Computed values

Q: What does rev-vdW-DF2 give for an isolated sheet of trigonal Pt2SnSe6 in P-31m, no. 162 (1-layer) (remark: doubtful)?
A: The harmonic average of the effective mass of holes over crystal directions is 0.678 m_0.

Q: What does DFT (r2SCAN) give for the (010) surface of Ba2HgAsSb in P21/m (7.1 Å film)?
A: The ionization energy is 3.5 eV.